WSSe (R3m, #160), +0.5% biaxial strain parallel to (0001); LDA; E<sub>strained</sub> − E<sub>unstrained</sub> 0.715 meV atom⁻¹; mean biaxial stress (tension positive) 1.367 GPa
lithium tantalum oxide Li<sub>7</sub>TaO<sub>6</sub> (R3, #146), +2.4% (0001) biaxial strain, out-of-plane dimension fixed; LDA; E<sub>strained</sub> − E<sub>unstrained</sub> 7.281 meV atom⁻¹; mean biaxial stress (tension positive) 5.149 GPa
CrB-type yttrium monosilicide, +3% (100) biaxial strain, out-of-plane dimension fixed; MACE-MPA-0 (machine-learned potential); E<sub>strained</sub> − E<sub>unstrained</sub> 21.28 meV atom⁻¹; mean biaxial stress (tension positive) 4.990 GPa
InAl<sub>3</sub>AsSb<sub>3</sub> (Cm, #8), +1% biaxial strain parallel to (001); r²SCAN+D4; E<sub>strained</sub> − E<sub>unstrained</sub> 1.793 meV atom⁻¹; mean biaxial stress (tension positive) 0.996 GPa
GaAlAsSb (Pmm2), -1.6% biaxial strain in the (001) plane; rSCAN; E<sub>strained</sub> − E<sub>unstrained</sub> 4.624 meV atom⁻¹; mean biaxial stress (tension positive) -1.751 GPa
cadmium hafnium nitride CdHfN<sub>2</sub> (R-3m, #166), +1.6% (0001) biaxial strain, out-of-plane dimension fixed; LDA; E<sub>strained</sub> − E<sub>unstrained</sub> 9.789 meV atom⁻¹; mean biaxial stress (tension positive) 8.351 GPa
TiSiC<sub>2</sub> (P-4m2, #115), -1.5% strain along [110], no Poisson relaxation; r²SCAN; E<sub>strained</sub> − E<sub>unstrained</sub> 2.133 meV atom⁻¹; tension-positive uniaxial stress -3.725 GPa
intermetallic TiAg (Pmma, #51), +2.4% biaxial strain parallel to (010); EAM (force field); E<sub>strained</sub> − E<sub>unstrained</sub> 11.31 meV atom⁻¹; mean biaxial stress (tension positive) 4.200 GPa
Zn3TeS2 (I212121), +1% biaxial strain in the (001) plane; MACE-MPA-0 (machine-learned potential); E<sub>strained</sub> − E<sub>unstrained</sub> 1.057 meV atom⁻¹; mean biaxial stress (tension positive) 0.798 GPa
Al<sub>5</sub>C<sub>3</sub>N (P6<sub>3</sub>mc, #186), uniaxial strain ∥ [11-20]: -1%; vdW-DF3-opt2; E<sub>strained</sub> − E<sub>unstrained</sub> 1.067 meV atom⁻¹; tension-positive uniaxial stress -2.913 GPa
rocksalt gallium monotelluride (Fm-3m, #225), sheared by +4.5% between the [001] and [110] axes; PET-MAD-S 1.6 (machine-learned potential); E<sub>strained</sub> − E<sub>unstrained</sub> 4.079 meV atom⁻¹; shearing stress (τ) 1.144 GPa
magnesium mercury zinc telluride Mg<sub>2</sub>HgZnTe<sub>4</sub> (Pmm2, #25), -0.8% biaxial strain parallel to (100); PBEsol; E<sub>strained</sub> − E<sub>unstrained</sub> 0.879 meV atom⁻¹; mean biaxial stress (tension positive) -0.547 GPa